First-principles data

Calculations on non-crystalline (In₂O₃)₀.₅₀₉(Ga₂O₃)₀.₂₄₆(WO₃)₀.₂₄₆ with r2SCAN with HSE06's shift (remark: a learned potential made the glass) yield a calculated Tauc gap of 3.32 eV and a refractive index (633 nm) of 2.050.
With r2SCAN with HSE06's shift, we obtain for non-crystalline (Y₂O₃)₀.₅₇₅(TiO₂)₀.₄₂₅ (remark: a learned potential made the glass) a calculated Tauc gap of 4.53 eV and a refractive index (633 nm) of 2.107.
With r2SCAN with HSE06's shift, we obtain for non-crystalline Ge₉As₃₉Se₅₂ (remark: a learned potential made the glass; this method failed a lab check: Tauc gap, between like materials) a calculated Tauc gap of 1.51 eV.
With r2SCAN with HSE06's shift, we obtain for non-crystalline (SiO₂)₀.₆₇₁(P₂O₅)₀.₀₉₂(TiO₂)₀.₁₇₃(B₂O₃)₀.₀₆₄ (remark: a learned potential made the glass) a calculated Tauc gap of 4.78 eV and a refractive index (633 nm) of 1.574.
Calculations on non-crystalline (HfO₂)₀.₈₉(TiO₂)₀.₁₁ with r2SCAN with HSE06's shift (remark: a learned potential made the glass) yield a calculated Tauc gap of 4.41 eV and a refractive index (633 nm) of 2.093.
Calculations on non-crystalline (SnO₂)₀.₅₀₃(In₂O₃)₀.₁₆₂(GeO₂)₀.₂₉₉(Ga₂O₃)₀.₀₃₆ with r2SCAN with HSE06's shift (remark: a learned potential made the glass) yield a calculated Tauc gap of 2.52 eV and a refractive index (633 nm) of 2.017.
With r2SCAN with HSE06's shift, we obtain for non-crystalline (HfO₂)₀.₇₈(Y₂O₃)₀.₂₂ (remark: a learned potential made the glass) a calculated Tauc gap of 5.58 eV and a refractive index (633 nm) of 2.057.
With r2SCAN with HSE06's shift, we obtain for amorphous Si50B34Al16 oxide (remark: a learned potential made the glass) a calculated Tauc gap of 7.42 eV and a refractive index (633 nm) of 1.477.
Calculations on amorphous Al53Zr47 oxide with r2SCAN with HSE06's shift (remark: a learned potential made the glass) yield a calculated Tauc gap of 5.35 eV and a refractive index (633 nm) of 1.982.
With r2SCAN with HSE06's shift, we obtain for non-crystalline (ZrO₂)₀.₆₇₄(HfO₂)₀.₂₂₁(Y₂O₃)₀.₁₀₅ (remark: a learned potential made the glass) a calculated Tauc gap of 5.16 eV and a refractive index (633 nm) of 2.130.
Calculations on amorphous Ge17S53Se30 with r2SCAN with HSE06's shift (remark: a learned potential made the glass; this method failed a lab check: Tauc gap, between like materials) yield a calculated Tauc gap of 2.01 eV.
Calculations on non-crystalline Ge₂₁Sb₂₅Se₁₆S₃₈ with r2SCAN with HSE06's shift (remark: a learned potential made the glass; this method failed a lab check: Tauc gap, between like materials) yield a calculated Tauc gap of 1.17 eV.
Calculations on amorphous Ca40Si38Al22 oxide with r2SCAN with HSE06's shift (remark: a learned potential made the glass) yield a calculated Tauc gap of 6.05 eV and a refractive index (633 nm) of 1.628.
With r2SCAN with HSE06's shift, we obtain for non-crystalline Ge₃₈Si₂₇Te₃₅ (remark: a learned potential made the glass; this method failed a lab check: Tauc gap, between like materials) a calculated Tauc gap of 0.636 eV.
Calculations on non-crystalline (Ta₂O₅)₀.₃₈₉(HfO₂)₀.₆₁₁ with r2SCAN with HSE06's shift (remark: a learned potential made the glass) yield a calculated Tauc gap of 4.75 eV and a refractive index (633 nm) of 2.100.
Calculations on non-crystalline (ZrO₂)₀.₅₇(TiO₂)₀.₂₃(WO₃)₀.₂ with r2SCAN with HSE06's shift (remark: a learned potential made the glass) yield a calculated Tauc gap of 4.19 eV and a refractive index (633 nm) of 2.206.
Calculations on non-crystalline (ZrO₂)₀.₃₈₉(TiO₂)₀.₂₉₂(HfO₂)₀.₂₃₈(Y₂O₃)₀.₀₈₁ with r2SCAN with HSE06's shift (remark: a learned potential made the glass) yield a calculated Tauc gap of 4.43 eV and a refractive index (633 nm) of 2.178.
Calculations on non-crystalline (HfO₂)₀.₆₆₃(SiO₂)₀.₃₀₁(Al₂O₃)₀.₀₃₆ with r2SCAN with HSE06's shift (remark: a learned potential made the glass) yield a calculated Tauc gap of 5.80 eV and a refractive index (633 nm) of 1.920.
Calculations on non-crystalline Hf₀.₆₂Sr₀.₃₈O₀.₈₁N₀.₅₄ with r2SCAN with HSE06's shift (remark: a learned potential made the glass) yield a calculated Tauc gap of 3.55 eV and a refractive index (633 nm) of 2.192.
With r2SCAN with HSE06's shift, we obtain for non-crystalline Sn₆Ge₅₀Te₄₄ (remark: a learned potential made the glass; this method failed a lab check: Tauc gap, between like materials) a calculated Tauc gap of 0.247 eV.
With r2SCAN with HSE06's shift, we obtain for non-crystalline (SiO₂)₀.₈₅₇(Y₂O₃)₀.₁₄₃ (remark: a learned potential made the glass) a calculated Tauc gap of 6.59 eV and a refractive index (633 nm) of 1.611.
Calculations on non-crystalline (Ta₂O₅)₀.₆₇(La₂O₃)₀.₃₃ with r2SCAN with HSE06's shift (remark: a learned potential made the glass) yield a calculated Tauc gap of 4.92 eV and a refractive index (633 nm) of 2.043.
With r2SCAN with HSE06's shift, we obtain for non-crystalline (ZrO₂)₀.₇₇(GeO₂)₀.₀₅(TeO₂)₀.₁₈ (remark: a learned potential made the glass) a calculated Tauc gap of 4.42 eV and a refractive index (633 nm) of 2.151.
With r2SCAN with HSE06's shift, we obtain for amorphous Si66B34 oxynitride with 59% N (remark: a learned potential made the glass) a calculated Tauc gap of 4.75 eV and a refractive index (633 nm) of 1.793.
Calculations on non-crystalline (SiO₂)₀.₉₀₁(Y₂O₃)₀.₀₉₉ with r2SCAN with HSE06's shift (remark: a learned potential made the glass) yield a calculated Tauc gap of 6.72 eV and a refractive index (633 nm) of 1.563.
With r2SCAN with HSE06's shift, we obtain for non-crystalline As₂₄Sb₁₆Te₃₆Se₂₄ (remark: a learned potential made the glass; this method failed a lab check: Tauc gap, between like materials) a calculated Tauc gap of 0.881 eV.
Calculations on amorphous Sb31As6Si6Se57 with r2SCAN with HSE06's shift (remark: a learned potential made the glass; this method failed a lab check: Tauc gap, between like materials) yield a calculated Tauc gap of 1.46 eV.
Calculations on amorphous Hf54La26Zr20 oxynitride with 41% N with r2SCAN with HSE06's shift (remark: a learned potential made the glass) yield a calculated Tauc gap of 3.32 eV and a refractive index (633 nm) of 2.395.
Calculations on non-crystalline (ZrO₂)₀.₇₈(La₂O₃)₀.₁₁(Y₂O₃)₀.₀₆₇(Al₂O₃)₀.₀₄₃ with r2SCAN with HSE06's shift (remark: a learned potential made the glass) yield a calculated Tauc gap of 5.17 eV and a refractive index (633 nm) of 2.111.
With r2SCAN with HSE06's shift, we obtain for non-crystalline (La₂O₃)₀.₄₇₁(ZrO₂)₀.₅₂₉ (remark: a learned potential made the glass) a calculated Tauc gap of 5.11 eV and a refractive index (633 nm) of 2.103.
With r2SCAN with HSE06's shift, we obtain for non-crystalline (HfO₂)₀.₈₅₁(Al₂O₃)₀.₁₄₉ (remark: a learned potential made the glass) a calculated Tauc gap of 5.50 eV and a refractive index (633 nm) of 2.014.
Calculations on non-crystalline (HfO₂)₀.₇₁(MgO)₀.₁₉₇(Ta₂O₅)₀.₀₉₃ with r2SCAN with HSE06's shift (remark: a learned potential made the glass) yield a calculated Tauc gap of 5.17 eV and a refractive index (633 nm) of 2.050.